Simulation summary

Task: estimate the r²SCAN result for a Zn atom (bonded to 4 O; 3.97 Å from the defect) at an O vacancy holding two H (charge +2; as one H on metal and a hydroxyl; the missing O was bonded to 1 In, 1 Ga and 1 Zn; nearest metals Zn at 1.9 Å, Ga at 2.0 Å, In at 2.5 Å, Ga at 2.7 Å and Ga at 3.1 Å) in amorphous InGaZnO4 (remark: such values missed their lab check; a learned potential made the glass).
Answer: ⁶⁷Zn NQCC (C_Q) 29.8 MHz and ηQ 0.46